Calculated properties

The O_{Te} defect in zinc-blende ZnTe (charge state 0, optimized geometry with off-center O) was studied in r2SCAN, where its on-site IFC of O (softest axis) equals 3.2 eV/Å², its on-site force constant of O along the intermediate principal axis equals 13.0 eV/Å² and its O self-force constant along the stiffest principal axis equals 13.0 eV/Å².